DFT results

ordered Ga₀.₇Al₀.₃ (P-1, no. 2), neutral Ga vacancy (site 1 of 4), calculated in a cell of 30 atoms / r2SCAN+D4+SOC / near-Fermi-level density of states (DOS, window half-width ≈ 0.4 eV) 0.376 states/eV per atom
LaRu₂Zn₂C (P4/mmm, no. 123) / GGA-PBEsol / near-Fermi-level density of states (DOS, window half-width ≈ 0.4 eV) 0.487 states/eV per atom
Ti₂TaNbC₂ (P3m1, no. 156) / HSE06 / near-Fermi-level density of states (DOS, window half-width ≈ 0.4 eV) 0.514 states/eV per atom
Ag₁₃In₃ (Amm2, no. 38), Sn on the In site (next to 11 Ag and 1 In), substituted fraction x = 1/6 / HSE06 / near-Fermi-level density of states (DOS, window half-width ≈ 0.4 eV) 0.235 states/eV per atom
Y₃Pd₂ (R-3, no. 148), Zr on the Y site (10-fold site), substituted fraction x = 1/18 / optB88-vdW / near-Fermi-level density of states (DOS, window half-width ≈ 0.4 eV) 1.037 states/eV per atom
Ti₆MoCu (I4/mmm, no. 139), neutral Cu vacancy, calculated in a cell of 32 atoms / r²SCAN / near-Fermi-level density of states (DOS, window half-width ≈ 0.4 eV) 1.221 states/eV per atom
Mg₂Pd₉In (P4/mmm, no. 123), neutral Mg-on-Pd antisite (site 3 of 4), calculated in a cell of 24 atoms / r2SCAN+SOC / near-Fermi-level density of states (DOS, window half-width ≈ 0.4 eV) 0.679 states/eV per atom
TiPSe₄ (P2/m, no. 10) / r2SCAN+D3(BJ) / near-Fermi-level density of states (DOS, window half-width ≈ 0.4 eV) 0.331 states/eV per atom
Ru₅Si₃ (P6₃/mcm, no. 193), neutral Ru-on-Si antisite, calculated in a cell of 32 atoms / r²SCAN / near-Fermi-level density of states (DOS, window half-width ≈ 0.4 eV) 0.700 states/eV per atom
Hf₃Zr₂VN₆ (P4mm, no. 99) / MS0 (remark: not the ground state) / near-Fermi-level density of states (DOS, window half-width ≈ 0.4 eV) 0.261 states/eV per atom / spin polarization near EF 2.81 % / maximum site-projected spin moment 2.164 μB
AuBiOS (Cmme) / r²SCAN / near-Fermi-level density of states (DOS, window half-width ≈ 0.4 eV) 0.039 states/eV per atom
CaPd₃Bi (Imma, no. 74), neutral Bi-on-Ca antisite, calculated in a cell of 30 atoms / GGA-PBEsol / near-Fermi-level density of states (DOS, window half-width ≈ 0.4 eV) 0.491 states/eV per atom
TiV₂N (P4/nmm, no. 129) / vdW-DF-cx / near-Fermi-level density of states (DOS, window half-width ≈ 0.4 eV) 0.827 states/eV per atom
Ba3Fe2InO9 (P-3m1), Ga substituting for Fe, 1 in 4 / HSE06 / near-Fermi-level density of states (DOS, window half-width ≈ 0.4 eV) 0.282 states/eV per atom / spin polarization near EF -1.78 % / total spin magnetic moment of the cell 9.063 μB / maximum site-projected spin moment 3.104 μB
CaCu2Zn3 (P6/mmm), neutral Zn vacancy, 36-atom cell / HSE06 / near-Fermi-level density of states (DOS, window half-width ≈ 0.4 eV) 0.382 states/eV per atom
Ir3PtAl4 (P4/mmm), neutral Al vacancy (13-fold site), 32-atom cell / HSE06 / near-Fermi-level density of states (DOS, window half-width ≈ 0.4 eV) 0.203 states/eV per atom
MgFePd6 (P4/mmm) / r²SCAN / near-Fermi-level density of states (DOS, window half-width ≈ 0.4 eV) 0.740 states/eV per atom / spin polarization near EF -21.73 % / maximum site-projected spin moment 3.542 μB
inverse Heusler Fe2CoSi (F-43m), neutral Si vacancy, 32-atom cell / optB86b-vdW / near-Fermi-level density of states (DOS, window half-width ≈ 0.4 eV) 0.725 states/eV per atom / spin polarization near EF 1.42 % / total spin magnetic moment of the cell 38 μB / maximum site-projected spin moment 2.601 μB
MoVS₂Se₂ (P-6m2, no. 187), neutral Se-on-Mo antisite, calculated in a cell of 24 atoms / r2SCAN+D3(BJ) / near-Fermi-level density of states (DOS, window half-width ≈ 0.4 eV) 0.402 states/eV per atom / spin polarization near EF -28.92 % / total spin magnetic moment of the cell 5.493 μB / maximum site-projected spin moment 0.994 μB
MgRh2 (Fd-3m), Pb substituting for Mg, 25% Pb / TPSS / near-Fermi-level density of states (DOS, window half-width ≈ 0.4 eV) 0.906 states/eV per atom
HfZrCS (P6₃mc, no. 186), neutral Hf vacancy, calculated in a cell of 32 atoms / r²SCAN / near-Fermi-level density of states (DOS, window half-width ≈ 0.4 eV) 0.241 states/eV per atom
ZrTe (P-6m2, no. 187), Ta on the Zr site, substituted fraction x = 1/18 / HSE06 / near-Fermi-level density of states (DOS, window half-width ≈ 0.4 eV) 0.247 states/eV per atom
La₂AuZnSi₂ (P-6m2, no. 187), neutral La vacancy, calculated in a cell of 24 atoms / GGA-PBEsol / near-Fermi-level density of states (DOS, window half-width ≈ 0.4 eV) 0.524 states/eV per atom
RhPdCuAl (F-43m) / GGA-PBEsol / near-Fermi-level density of states (DOS, window half-width ≈ 0.4 eV) 0.375 states/eV per atom
A15 Nb₃Si (Pm-3n, no. 223), Bi on the Si site, substituted fraction x = 1/16 / TASK / near-Fermi-level density of states (DOS, window half-width ≈ 0.4 eV) 0.932 states/eV per atom
BaAuGe (P2₁3, no. 198), Cd on the Au site, substituted fraction x = 1/8 / HSE06 / near-Fermi-level density of states (DOS, window half-width ≈ 0.4 eV) 0.381 states/eV per atom
Hf₂FeCu (Fm-3m, no. 225) / TASK / near-Fermi-level density of states (DOS, window half-width ≈ 0.4 eV) 0.745 states/eV per atom / spin polarization near EF -31.92 % / maximum site-projected spin moment 2.146 μB
TiPt₂CuAl₂ (P2/m, no. 10) / GGA-PBEsol / near-Fermi-level density of states (DOS, window half-width ≈ 0.4 eV) 0.446 states/eV per atom
Zr₃Sb₄ (I4/mmm, no. 139) / mBEEF / near-Fermi-level density of states (DOS, window half-width ≈ 0.4 eV) 0.497 states/eV per atom
SrIrCoO₆ (P312, no. 149) / optPBE-vdW / near-Fermi-level density of states (DOS, window half-width ≈ 0.4 eV) 0.693 states/eV per atom
Zr₃CoNiSi₃ (Amm2, no. 38) / HSE06 / near-Fermi-level density of states (DOS, window half-width ≈ 0.4 eV) 0.424 states/eV per atom
L12 Pt₃Sn (Pm-3m, no. 221), Sc on the Sn site, substituted fraction x = 1/8 / WC / near-Fermi-level density of states (DOS, window half-width ≈ 0.4 eV) 0.381 states/eV per atom